Simulation summary

When a Si dangling bond (backed by two Ge and one Si) with N in place of the Si near the interface of HfO2/SiO2 on Si0.75Ge0.25(001) strained to Si (0.6 Å into the Si0.75Ge0.25 from interface 4, lower (001) face of Si0.75Ge0.25 against SiO2) is calculated with HSE06 (remark: one site in one model; shallow levels aren't counted), the defect charge q stable over the whole Si0.75Ge0.25 bandgap is 0.00 e.
We ran HSE06 on a Si dangling bond (backed by two O and one Si) with P in place of the Si near the interface of SiO2 on Si0.75Ge0.25(110) strained to Si (1.4 Å from interface 1 on the amorphous SiO2 side) (remark: one site in one model; shallow levels aren't counted) and found that its defect charge q stable over the whole Si0.75Ge0.25 bandgap is 0.00 e.